DFT results

Crystal  Space group  Functional  Remark  Result  observed
C2H8Cl2CuN4  C2/c  HSE  -  calculated smallest direct band-gap energy Eg,dir 3.08 eV  -
MgRuF6  P-31c  HSE  -  calculated smallest direct band-gap energy Eg,dir 2.48 eV  -
AgInPoSe  I212121  HSE  -  calculated smallest direct band-gap energy Eg,dir 0.46 eV; calculated band gap with SOC 0.00 eV  -
LiCeP4O12  C2/c  HSE  -  calculated smallest direct band-gap energy Eg,dir 4.84 eV  -
CaP2N4  Cc  HSE  -  calculated smallest direct band-gap energy Eg,dir 5.22 eV; calculated band gap with SOC 5.00 eV  -
Mn7(PO4)6  P-1  HSE  -  calculated smallest direct band-gap energy Eg,dir 2.01 eV  -
Cs2CuPu3O12  C2/m  HSE  -  calculated smallest direct band-gap energy Eg,dir 0.10 eV  -
CaMnSnO4  Imma  HSE  -  calculated smallest direct band-gap energy Eg,dir 1.96 eV; calculated band gap with SOC 1.96 eV  -
C32H24Cl2Cu2N4O6  P-1  HSE  -  calculated smallest direct band-gap energy Eg,dir 3.62 eV  -
CuSb3(PO4)6  R3  HSE  -  calculated smallest direct band-gap energy Eg,dir 3.00 eV; calculated band gap with SOC 2.98 eV  -
Tb4GaSbS9  Aea2  HSE  4f levels left out  calculated smallest direct band-gap energy Eg,dir 3.16 eV; calculated band gap with SOC 3.07 eV; calculated minimum direct band gap with spin-orbit coupling 3.09 eV  band gap 2.44 eV (orthorhombic)
Rb2CoTiS4  Fddd  r2SCAN+rVV10  -  calculated smallest direct band-gap energy Eg,dir 1.32 eV  -
NaBaPdH3  P6_3/mmc  GW (G₀W₀@r2SCAN)  -  calculated smallest direct band-gap energy Eg,dir 3.08 eV; spectral weight of the quasiparticle peak at the VBM 0.75; Z_CBM 0.79; calculated band gap with SOC 2.69 eV; calculated minimum direct band gap with spin-orbit coupling 3.07 eV  -
CoCl2·2H2O  C2/m  HSE  -  calculated smallest direct band-gap energy Eg,dir 4.71 eV  -
Cs2BaNp2O7  I4/mmm  r²SCAN  -  calculated smallest direct band-gap energy Eg,dir 0.82 eV; calculated band gap with SOC 0.33 eV  -
manganese gallium oxide  Imma  HSE  -  calculated smallest direct band-gap energy Eg,dir 1.38 eV  -
CsTl2NpBr8  P2/m  HSE  -  calculated smallest direct band-gap energy Eg,dir 0.24 eV  -
Rb2NaEuBr6  Fm-3m  HSE  -  calculated smallest direct band-gap energy Eg,dir 1.62 eV  -
Fr5RbH6  C2/m  HSE  -  calculated smallest direct band-gap energy Eg,dir 2.87 eV; calculated band gap with SOC 2.83 eV; calculated minimum direct band gap with spin-orbit coupling 2.83 eV  -
Tl3Mg2PaTe6  C2/m  r2SCAN+rVV10  -  calculated smallest direct band-gap energy Eg,dir 0.84 eV; calculated band gap with SOC 0.67 eV  -
BaYCuSeS2  Cmcm  HSE  -  calculated smallest direct band-gap energy Eg,dir 2.18 eV; calculated band gap with SOC 1.97 eV  -
ZnBeSe2  Cm  HSE  -  calculated smallest direct band-gap energy Eg,dir 3.50 eV; calculated band gap with SOC 3.41 eV  -
BaGa2SiSe6  P1  GW (G₀W₀@r2SCAN)  -  calculated smallest direct band-gap energy Eg,dir 3.75 eV; spectral weight of the quasiparticle peak at the VBM 0.78; Z_CBM 0.80; calculated band gap with SOC 3.50 eV; calculated minimum direct band gap with spin-orbit coupling 3.68 eV  BaGa2SiSe6 (trigonal, R3): band gap 2.88 eV
Li2TcF6  P42/mnm  HSE  -  calculated smallest direct band-gap energy Eg,dir 4.37 eV  -